Computed values

MgAgAl2 (Cmcm, orthorhombic) | r2SCAN | elastic constant (C44): 39.7 GPa | elastic constant (C55): 52.6 GPa | elastic constant (C66): 21.1 GPa
HfNbSn (I4/mmm, tetragonal) | r2SCAN | elastic constant (C11): 152 GPa | elastic constant (C12): 138 GPa | elastic constant (C13): 98.4 GPa | elastic constant (C33): 255 GPa | elastic constant (C44): 40.4 GPa | elastic constant (C66): 131 GPa
Tb2RuGe2 (C2/m, monoclinic) | r2SCAN | elastic constant (C46): -2.3 GPa
SrMnO4 (P21/c) | r2SCAN+U | elastic constant (C46): -7.9 GPa
NaCl-type tin antimonide | r2SCAN+rVV10 | elastic constant (C11): 142 GPa | elastic constant (C12): 20.8 GPa | elastic constant (C44): 21.9 GPa
ScCu5Ga2 (P4/mmm, tetragonal) | r2SCAN | elastic constant (C11): 224 GPa | elastic constant (C12): 42.1 GPa | elastic constant (C13): 111 GPa | elastic constant (C33): 154 GPa | elastic constant (C44): 81.5 GPa | elastic constant (C66): 18.9 GPa
AgMoO2(PO4) (P2_1/c, monoclinic) | r2SCAN | elastic constant (C11): 231 GPa | elastic constant (C12): 27.4 GPa | elastic constant (C13): 50.2 GPa | elastic constant (C22): 99.6 GPa | elastic constant (C23): 39.0 GPa | elastic constant (C33): 126 GPa
La6CrGe2Se14 (P1, triclinic) | r2SCAN+rVV10 | elastic constant (C11): 87.6 GPa | elastic constant (C12): 41.9 GPa | elastic constant (C13): 41.6 GPa | elastic constant (C22): 91.2 GPa | elastic constant (C23): 37.0 GPa | elastic constant (C33): 92.4 GPa
Sc4Ir2PdGa (R-3m) | r2SCAN | elastic constant (C11): 212 GPa | elastic constant (C12): 108 GPa | elastic constant (C13): 95.4 GPa | elastic constant (C33): 221 GPa | elastic constant (C44): 41.6 GPa | elastic constant (C14): -17.2 GPa
LaPt4Ga6 (P-6m2, hexagonal) | r2SCAN | elastic constant (C11): 192 GPa | elastic constant (C12): 116 GPa | elastic constant (C13): 119 GPa | elastic constant (C33): 196 GPa | elastic constant (C44): 52.7 GPa
Gd5Ru2O12 (C2/m, monoclinic) | r2SCAN | elastic constant (C11): 293 GPa | elastic constant (C12): 99.8 GPa | elastic constant (C13): 117 GPa | elastic constant (C22): 269 GPa | elastic constant (C23): 105 GPa | elastic constant (C33): 250 GPa
HfCuGeAs (P4/nmm) | r2SCAN | elastic constant (C11): 246 GPa | elastic constant (C12): 79.8 GPa | elastic constant (C13): 85.7 GPa | elastic constant (C33): 182 GPa | elastic constant (C44): 71.2 GPa | elastic constant (C66): 97.1 GPa
LaPdF6 (P-1, triclinic) | r2SCAN | elastic constant (C45): -6.9 GPa | elastic constant (C46): -5.6 GPa | elastic constant (C56): -15.1 GPa
hexagonal gadolinium(III) oxide | r2SCAN | elastic constant (C11): 248 GPa | elastic constant (C12): 143 GPa | elastic constant (C13): 98.6 GPa | elastic constant (C33): 171 GPa | elastic constant (C44): 79.8 GPa | elastic constant (C14): 45.0 GPa
FeZr2S4 (Cm, monoclinic) | r2SCAN | elastic constant (C46): -17.9 GPa
Cu2NiAsO6 (C2/c, monoclinic) | r2SCAN+U | elastic constant (C44): 83.0 GPa | elastic constant (C55): 71.7 GPa | elastic constant (C66): 33.0 GPa | elastic constant (C15): -27.4 GPa | elastic constant (C25): 11.4 GPa | elastic constant (C35): 6.2 GPa